First-principles data

In the lab, PbSe (Fm-3m) shows a density of 8.1 g/cm³ (300 K). Within DFT-r2SCAN, the lead selenide PbSe [I-43m, No. 217] is found to have a density of 4.070 g/cm³, a mean distance to the nearest neighbour of 2.864 Å, a lattice constant a of 9.775 Å and a mean distance from the Pb site to its 4 nearest neighbours of 3.025 Å.

Within r2SCAN+D3(BJ), S2 Se4 Ta1 Ti2 [P3m1, No. 156] is found to have a density of 5.575 g/cm³, a mean distance to the nearest neighbour of 2.529 Å, a lattice constant a of 3.415 Å, a lattice constant c of 19.37 Å and a mean distance from the Ti site to its 6 nearest neighbours of 2.549 Å.

the silver tin selenide AgSn2Se3 [C2/c, No. 15] was studied in DFT-r2SCAN, where its density equals 6.586 g/cm³, its mean distance to the nearest neighbour equals 2.873 Å, its lattice constant a equals 7.078 Å, its lattice constant b equals 12.33 Å, its lattice constant c equals 7.136 Å and its β of the conventional cell equals 109.5 °.

In experiments on unstrained K2SnCl6 (Fm-3m), the density is 2.7 g/cm³ (specific gravity). cubic K2SnCl6 [Fm-3m] (-0.75% uniaxial strain along [110]) was studied in DFT-PBEsol, where its density equals 2.797 g/cm³, its mean distance to the nearest neighbour equals 2.669 Å, its shortest distance from Sn to its first shell of neighbours equals 2.436 Å, its longest distance from Sn to its first shell of neighbours equals 2.439 Å and its mean transverse strain equals 0.202 %.

Nb5Pt3 intermetallic [P-4m2, No. 115] was studied in DFT-r2SCAN, where its density equals 12.93 g/cm³, its mean distance to the nearest neighbour equals 2.624 Å, its lattice constant a equals 5.083 Å, its lattice constant c equals 5.219 Å and its mean distance from the Nb site to its first shell of neighbours equals 2.631 Å.

When YNbO4 (C2/c) is measured, the density is 5.52 g/cm³. Within DFT-r2SCAN, YNbO4 [I41/amd] is found to have a density of 4.669 g/cm³, a mean distance to the nearest neighbour of 1.916 Å, a lattice constant a of 7.244 Å, a lattice constant c of 6.664 Å and a mean distance from the Nb site to its 4 nearest neighbours of 1.843 Å.

Within DFT-r2SCAN, the gold tin arsenide Au5SnAs2 [Immm, No. 71] is found to have a density of 13.03 g/cm³, a mean distance to the nearest neighbour of 2.692 Å, a lattice constant a of 3.984 Å, a lattice constant b of 5.605 Å, a lattice constant c of 14.31 Å and a mean distance from the Au site to its first shell of neighbours of 2.959 Å.

Within r2SCAN+rVV10, ordered Hf0.5Zr0.5Se2 [P2/m, No. 10] is found to have a density of 6.367 g/cm³, a mean distance to the nearest neighbour of 2.671 Å, a lattice constant a of 6.203 Å, a lattice constant b of 3.770 Å, a lattice constant c of 6.531 Å and a β of the conventional cell of 90.01 °.

the barium strontium gold oxide Ba3SrAu2O [P1, No. 1] was studied in DFT-PBEsol, where its density equals 6.905 g/cm³, its mean distance to the nearest neighbour equals 2.823 Å, its lattice constant a equals 7.115 Å, its lattice constant b equals 7.246 Å and its lattice constant c equals 9.198 Å.

Ag1 Br2 Cs1 F1 [I4/mmm, No. 139] was studied in DFT-r2SCAN, where its density equals 4.913 g/cm³, its mean distance to the nearest neighbour equals 2.627 Å, its lattice constant a equals 7.619 Å, its lattice constant c equals 9.772 Å and its mean distance from the F site to its first shell of neighbours equals 2.055 Å.

PbSrAsBr [R3m] was studied in r2SCAN+rVV10, where its density equals 5.800 g/cm³, its mean distance to the nearest neighbour equals 2.999 Å, its lattice constant a equals 4.342 Å, its lattice constant c equals 23.66 Å and its mean distance from the As site to its 6 nearest neighbours equals 3.001 Å.

CoNi2Ag3Sn6 intermetallic [Pm, No. 6] was studied in DFT-PBEsol, where its density equals 8.836 g/cm³, its mean distance to the nearest neighbour equals 2.720 Å, its lattice constant a equals 7.330 Å, its lattice constant b equals 3.067 Å, its lattice constant c equals 10.48 Å and its β of the conventional cell equals 104.8 °.

Hf4Cr2IrRh intermetallic [P4/mmm, No. 123] was studied in DFT-PBEsol, where its density equals 14.15 g/cm³, its mean distance to the nearest neighbour equals 2.755 Å, its lattice constant a equals 3.190 Å, its lattice constant c equals 12.84 Å and its mean distance from the Hf site to its 14 nearest neighbours equals 2.952 Å.

Ag3Cu3Sn2 intermetallic [Pmmm, No. 47] was studied in DFT-PBEsol, where its density equals 9.709 g/cm³, its mean distance to the nearest neighbour equals 2.777 Å, its lattice constant a equals 3.919 Å, its lattice constant b equals 4.060 Å, its lattice constant c equals 8.080 Å and its mean distance from the Ag site to its 12 nearest neighbours equals 2.845 Å.

Zr2I5F [Amm2] was studied in r2SCAN+D3(BJ), where its density equals 4.609 g/cm³, its mean distance to the nearest neighbour equals 2.621 Å, its lattice constant a equals 6.324 Å, its lattice constant b equals 12.81 Å, its lattice constant c equals 7.438 Å and its mean distance from the F site to its 2 nearest neighbours equals 2.141 Å.

Within DFT-PBEsol, Y3Co7Pd2 intermetallic [R-3m, No. 166] is found to have a density of 8.391 g/cm³, a mean distance to the nearest neighbour of 2.575 Å, a lattice constant a of 4.945 Å, a lattice constant c of 25.01 Å and a mean distance from the Pd site to its 6 nearest neighbours of 2.578 Å.

Within DFT-r2SCAN, the indium aluminum telluride InAlTe3 [Pm-3m, No. 221] is found to have a density of 5.564 g/cm³, a mean distance to the nearest neighbour of 2.918 Å, a lattice constant a of 5.390 Å and a mean distance from the Te site to its 2 nearest neighbours of 2.695 Å.

Within DFT-r2SCAN, L12 FePd3 (AFM, alternating (111) planes) is found to have a density of 10.77 g/cm³ and a mean distance to the nearest neighbour of 2.734 Å.

Within DFT-r2SCAN, the indium telluride In7Te [Fm-3m, No. 225] (+0.75% [110] uniaxial strain) (remark: doubtful: the k-mesh, or the interpolation on it, may be too coarse) is found to have a density of 6.942 g/cm³, a mean distance to the nearest neighbour of 3.395 Å, a shortest distance from In to its first shell of neighbours of 3.395 Å, a longest distance from In to its first shell of neighbours of 3.426 Å and a mean transverse strain of -0.280 %.

As measured, V2C (hexagonal, P63/mmc) has a density of 5.75 g/cm³ (theoretical). Within DFT-r2SCAN, V2C [I4/mcm] is found to have a density of 6.408 g/cm³, a mean distance to the nearest neighbour of 2.201 Å, a lattice constant a of 5.102 Å, a lattice constant c of 4.535 Å and a mean distance from the C site to its 10 nearest neighbours of 2.215 Å.

the barium palladium oxide BaPd4O8 [R-3m, No. 166] was studied in DFT-r2SCAN, where its density equals 5.501 g/cm³, its mean distance to the nearest neighbour equals 2.095 Å, its lattice constant a equals 6.209 Å and its mean distance from the Pd site to its 6 nearest neighbours equals 2.058 Å.

Within DFT-HSE06, BeCu2SiS4 [I-4] is found to have a density of 3.616 g/cm³ and a mean distance to the nearest neighbour of 2.167 Å.

Within DFT-r2SCAN, C1 Hf1 Si1 W1 [R3m, No. 160] is found to have a density of 11.74 g/cm³, a mean distance to the nearest neighbour of 2.290 Å, a lattice constant a of 3.243 Å, a lattice constant c of 18.75 Å and a mean distance from the Hf site to its 3 nearest neighbours of 2.245 Å.

the sodium lithium copper fluoride NaLiCuF6 [P-31c, No. 163] was studied in DFT-PBEsol, where its density equals 3.167 g/cm³, its mean distance to the nearest neighbour equals 1.907 Å, its lattice constant a equals 5.043 Å and its lattice constant c equals 9.876 Å.

Within r2SCAN+D3(BJ), the tantalum tin selenide TaSnSe4 [P-3m1, No. 164] is found to have a density of 7.057 g/cm³, a mean distance to the nearest neighbour of 2.648 Å, a lattice constant a of 3.667 Å, a lattice constant c of 12.44 Å and a mean distance from the Sn site to its 6 nearest neighbours of 2.670 Å.

Al10 Nb1 Ni2 Ta1 Ti2 [I4/mmm, No. 139] was studied in DFT-r2SCAN, where its density equals 5.186 g/cm³, its mean distance to the nearest neighbour equals 2.679 Å, its lattice constant a equals 5.362 Å, its lattice constant c equals 16.86 Å and its mean distance from the Ni site to its 12 nearest neighbours equals 2.737 Å.

Within DFT-r2SCAN, F6 Li1 Sb1 [Fm-3m, No. 225] is found to have a density of 3.446 g/cm³, a mean distance to the nearest neighbour of 1.903 Å, a lattice constant a of 7.763 Å and a mean distance from the Li site to its 6 nearest neighbours of 1.991 Å.

Within DFT-r2SCAN, the indium tin telluride In2SnTe [Pmn21, No. 31] is found to have a density of 5.380 g/cm³, a mean distance to the nearest neighbour of 2.834 Å, a lattice constant a of 4.771 Å, a lattice constant b of 9.403 Å, a lattice constant c of 6.549 Å and a mean distance from the Te site to its 4 nearest neighbours of 2.970 Å.

the hafnium titanium molybdenum telluride HfTi3MoTe10 [P3m1, No. 156] was studied in rev-vdW-DF2, where its density equals 7.045 g/cm³, its mean distance to the nearest neighbour equals 2.785 Å, its lattice constant a equals 3.750 Å, its lattice constant c equals 32.79 Å and its mean distance from the Te site to its 3 nearest neighbours equals 2.785 Å.

Within DFT-PBEsol, WIr3Ni4 [I4/mmm] is found to have a density of 16.59 g/cm³, a mean distance to the nearest neighbour of 2.566 Å, a lattice constant a of 3.718 Å, a lattice constant c of 14.41 Å and a mean distance from the Ir site to its 12 nearest neighbours of 2.604 Å.

V4RhPt intermetallic [F-43m, No. 216] (biaxially strained by +3.6% in the (001) plane) was studied in DFT-r2SCAN, where its density equals 10.07 g/cm³, its mean distance to the nearest neighbour equals 2.528 Å, its shortest distance from Rh to its first shell of neighbours equals 2.762 Å, its longest distance from Rh to its first shell of neighbours equals 2.998 Å and its strain normal to the (001) plane equals -3.875 %.

Within DFT-r2SCAN, elpasolite Cs2KInF6 [Fm-3m] is found to have a density of 4.461 g/cm³, a mean distance to the nearest neighbour of 2.372 Å, a lattice constant a of 9.263 Å and a mean distance from the In site to its 6 nearest neighbours of 2.086 Å.